formula; symmetry; functional; remark; ΔH_mix relative to TiC (Fm-3m) and VC (Fm-3m) [meV per atom]
TiVC2; P4/mmm; GFN1-xTB (tight binding); -; -130.1
Ti₃VC₄; Pm-3m, no. 221; r²SCAN-L; doubtful; 5.583